Computed values

With r2SCAN + T-matrix, we obtain for H in an interstitial position in diamond-cubic Ge (in the q = -1 charge state) (remark: not checked against measurements) a first (lowest) phonon-scattering resonance frequency, from phase shifts, whether sharp or broad of 4.6 THz.
Calculations on an O atom (bonded to 2 In, 1 Ga and 1 Zn; 2.60 Å from the defect) at an O vacancy holding two H (charge +2; as one H on metal and a hydroxyl; the missing O was bonded to 2 Ga and 1 Zn; nearest metals Ga at 1.7 Å, Zn at 2.1 Å, Ga at 2.9 Å, Ga at 3.1 Å and Zn at 3.3 Å) in amorphous InGaZnO_x (In/Ga/Zn molar ratio 1/2/1) with HSE06 on r2SCAN geometries (remark: such values missed their lab check; a learned potential made the glass; includes a lasting rearrangement of the glass) yield a ¹⁷O quadrupolar coupling constant C_Q of 3.78 MHz.
Calculations on the complex formed by an In dopant on a Ga site and a Ca dopant on a Ga site in wurtzite GaN (space group #186) (charge 0, spin 1/2, about C1 symmetry, nucleus: Ga with 4 N at 1.92 to 1.95 Å, 1.95 Å from the atom with the most spin) with HSE06 (remark: the isotropic part lacks core polarization) yield a Fermi contact term for ⁶⁹Ga of -96.7 MHz and a ⁶⁹Ga anisotropic hyperfine parameter b (A∥ = a + 2b) of 1.26 MHz.
With r2SCAN+rVV10, we obtain for a bilayer of α-In2Se3-type Al2Se3 (fourfold side down) on α-In2Se3-type Al2Se3 (fourfold side up) sliding from AcBbA BcCaB to AcBbA CaAbC stacking (sites lettered from the bottom, anions in capitals) (remark: this method missed its lab check) a domain wall (DW) width (shear type, Frenkel-Kontorova estimate) of 5.02 nm.